Computed values

| compound | symmetry | case | method | remark | result |
|---|---|---|---|---|---|
| AgZn3 | P-6m2 | - | r²SCAN | - | V/N 15.0 Å³/atom |
| (01-12) Ti5VFe4 surface | R-3m | - | r²SCAN | - | γ_surf 2.52 J/m^2 |
| Ti2InN | P63/mmc | - | GGA-PBEsol | - | logarithmic average frequency of the Eliashberg function α²F(ω) with spin-orbit effects 27.4 meV; London magnetic penetration depth of the defect-free crystal with spin-orbit coupling (SOC) 74 nm; coherence length ξ of the defect-free superconductor with spin-orbit interaction 646 nm; superconducting gap anisotropy on the Fermi surface including spin-orbit coupling 149 %; electron–phonon coupling constant times mean square phonon energy, including spin–orbit coupling 490 meV² |
| KCa2LaF8 | I4/mmm | - | r²SCAN | - | lattice thermal conductivity along the a axis at 300 K from the Boltzmann transport equation with r2SCAN 3.04 W m-1 K-1; phonon thermal conductivity along b at 300 K from r²SCAN Boltzmann transport calculations 3.04 W m-1 K-1; lattice thermal conductivity κL in the c direction at 300 K from the phonon BTE with the r2SCAN functional 2.90 W m-1 K-1; mean free path above which phonons carry half of the heat at 300 K (Boltzmann transport, r²SCAN) 17.9 nm; isotropic average of the lattice thermal conductivity tensor at 300 K without isotopic disorder (phonon Boltzmann equation, r2SCAN meta-GGA) 2.99 W m-1 K-1; 4-phonon to total scattering rate ratio for heat-carrying modes (phonon BTE, r2SCAN, 300 K) 9.4 % |
| Li3Ni5O10 | P1 | - | r²SCAN+U | without scattering by spins | lattice thermal conductivity along the a axis at 300 K from the Boltzmann transport equation with r2SCAN+U 12.35 W m-1 K-1; κ_lat,b (300 K, BTE, r²SCAN+U) 6.14 W m-1 K-1; lattice thermal conductivity along the c axis at 300 K (BTE, r2SCAN+U) 7.36 W m-1 K-1; largest eigenvalue of κ_lat (r2SCAN+U, phonon BTE, T = 300 K) 13.55 W m-1 K-1; orientation-averaged κph at 300 K with all elements monoisotopic (Boltzmann transport, r2SCAN with a Hubbard U correction) 9.66 W m-1 K-1 |
| MgZn3Se4 | I-42m | wavelength: 589 | HSE06 with independent particles, at 589 nm | - | sub-direct-gap refractive index at 589 nm calculated with the HSE06 hybrid functional 2.44; 589 nm birefringence with the HSE06 hybrid functional (if the photon energy is less than the direct gap) 0.000 |
| Pt2PdSi | Cmcm | - | r²SCAN | - | theoretical density 14.74 g/cc; decomposition energy ΔEd (compound minus competing phases) 29 meV atom⁻¹; atomization energy per atom 5.61 eV per atom; electronic DOS g(EF) 0.41 per eV per atom |
| HfMoO4 | C2/m | (201) surface | GGA-PBEsol | - | γ_surf 1.60 J/m^2 |
| HgAu2SnS4 | I-42m | - | r²SCAN+rVV10 | - | formation energy from the elements -0.11 eV per atom |
| BaRhBi2 | Cmcm | - | GGA-PBEsol | - | calculated electronic band gap 0.00 eV |
| Sr2Ga6O11 | Pnnm | - | r²SCAN | - | electronic contribution to the dielectric constant 3.39; minimum optical phonon frequency at q = 0 -15 cm⁻¹; maximum zone-center phonon frequency with LO-TO splitting 823 cm⁻¹ |
| CaAg2Ge2 | I4/mmm | - | GGA-PBEsol | - | calculated electronic band gap 0.00 eV |
| La2HgS4 | C2/m | - | r²SCAN | - | theoretical density 4.98 g/cc; decomposition energy ΔEd (compound minus competing phases) 13 meV atom⁻¹; atomization energy per atom 4.73 eV per atom |
| NbV3O8 | Cm | - | Boltzmann equation in r²SCAN+U | - | κC/(κP + κC) at T = 300 K (r2SCAN+U phonon BTE) 6.27 %; mean phonon Γ/ω (r2SCAN+U, 300 K) 2.1 % |
| Al2GeTe | I-42d | - | AMSET without the carriers' screening of phonons (r²SCAN's bands fitted to HSE06's, with spin-orbit coupling) | - | POP share of the total hole scattering rate at 600 K (pure crystal) 88 %; p-type power factor anisotropy at 600 K (AMSET, best-axis peak over worst-axis value at the same doping) 1.1; peak thermoelectric power factor (PF) for holes along the most favorable axis calculated with AMSET at 600 K 30.9 μW/(cm K²); AMSET-predicted p-type electrical conductivity at a carrier density of 10¹⁹ cm⁻³ and T = 600 K 76 S/cm; AMSET-calculated mobility at 600 K for a hole concentration of 10¹⁹ cm⁻³ 48 cm2/V·s |
| LiSrCd4 | P-6m2 | - | r²SCAN | - | B0 42 GPa |
| La3ZnSi3 | Cmcm | - | r²SCAN | - | V/N 24.2 Å³/atom |
| Sc5Ti3N8 | R-3m | - | GGA-PBEsol | - | electron-phonon resistivity at 300 K 13.2 uOhm cm |
| LiFeMoO4Cl | P21/m | - | r²SCAN+U | - | B0 58 GPa |
| Ti2VO4 | Fdd2 | - | Boltzmann equation in r²SCAN+U | - | κC/(κP + κC) at T = 300 K (r2SCAN+U phonon BTE) 4.47 %; mean relative phonon linewidth at 300 K (BTE, r2SCAN+U) 1.33 % |
| Ag2BeSiTe4 | I-4 | - | HSE06 with spin-orbit coupling where it matters, over all directions | - | electron band mass 0.35 m_e |
| cubic perovskite SrNbO3 | Pm-3m | - | r²SCAN | - | reflectance contrast between polarisations at 633 nm 0 points; ⟨ε2^inter⟩ (λ = 800–2500 nm) 0.2; mean absorption cross section per unit volume of a small sphere in water at wavelengths from 700 to 1350 nm 50.2 μm² per μm³; mean absorption cross section per unit volume of a small sphere in water at wavelengths from 400 to 700 nm 15.7 μm² per μm³ |
| zirconium germanate | I41/amd | - | HSE | - | calculated electronic band gap 6.31 eV |
| Sr2IrO5 | Pnma | (100) surface | r²SCAN | - | γ_surf 0.82 J/m^2 |
| Sr4SeS3 | C2/m | - | r²SCAN+rVV10 | - | V/N 28.0 Å³/atom |
| Ta2Se | P4/nmm | - | r²SCAN+rVV10 | - | elastic shear modulus 48 GPa; modulus of elasticity 123 GPa |
| Hf2AuAl3 | R-3m | (11-23) surface | r²SCAN+rVV10 | - | vacuum work function 4.21 eV |
| Li2Sn2Se3 | C2/m | - | AMSET without the carriers' screening of phonons (r²SCAN's bands fitted to HSE06's, with spin-orbit coupling) | - | μe (AMSET, 600 K) 33 cm2/V·s; peak n-type thermoelectric power factor S²σ at 600 K from AMSET 2.6 μW/(cm K²); thermoelectric power from AMSET for 10¹⁹ electrons/cm³ at 600 K -205 μV K⁻¹; ZT at optimal n-type doping (T = 600 K, assumed κL) 0.12; second-best-axis μn at 600 K computed with AMSET 29 cm2/V·s; intrinsic electron–polar-phonon scattering rate at 600 K 206.1 per ps |
| (11-23) Zn5Se4S surface | R3m | - | r²SCAN | - | γ_surf 0.56 J/m^2 |
| Ta4Mo | I4/m | - | r²SCAN | - | net magnetization 0.00 μB/atom |
| chalcopyrite zinc silicon arsenide | - | temperature: 600, bands: hse06, doping: 20 | r²SCAN's bands fitted to HSE06's (with spin-orbit coupling) | - | Eg used (HSE06+SOC, < 0 for band overlap) 1.72 eV |
| Zr2TaSi2 | P4/mbm | - | r²SCAN | - | net magnetization 0.00 μB/atom |